crystal, theory, "shortest O-W distance (adsorbate O, surface W) [Å]", "shortest C-W distance (adsorbate C, surface W) [Å]", O–C bond length in the adsorbate [Å], d_max(C-C) within the adsorbate [Å]
CCHCH(O)CHCHCH ring adsorbed on W(110), rev-vdW-DF2, 2.10, 2.18, 1.52, 1.52